DFT results

Crystal & Method & Remark & Result \\
\hline
gas-phase reaction between Al(CH3)2Cl and SiCl3 yielding Al(CH3)2 and SiCl4 by abstraction & PW6B95-D3(BJ) on a saddle from the learned potential OrbMol-v2 & not checked against measurements; DFT didn't confirm this saddle & electronic energy of the doublet transition state relative to the separated reactants -2.5 kJ/mol \\
gas-phase ligand exchange IrCp(CO)2 + AlCl3 → IrCl(CO)2 + AlCpCl2 & PBE0-D3(BJ) on a saddle from the learned potential OrbMol-v2 & not checked against measurements; DFT didn't confirm this saddle & E_el(TS) − E_el(separated reactants) for singlet step 1 of 2 30.6 kJ/mol \\
gas-phase protolysis ScCp3 + HCl → ScCp2Cl + CpH & ωB97M-V on a saddle from the learned potential OrbMol-v2 & not checked against measurements; DFT didn't confirm this saddle & electronic energy of the singlet transition state relative to the separated reactants 5.9 kJ/mol \\
gas-phase protolysis Ni(CH2CHCH2)Cp + HCl → Ni(CH2CHCH2)Cl + CpH & PBE0-D3(BJ) on a saddle from the learned potential OrbMol-v2 & not checked against measurements; DFT didn't confirm this saddle & electronic energy of the singlet transition state relative to the separated reactants 45.4 kJ/mol \\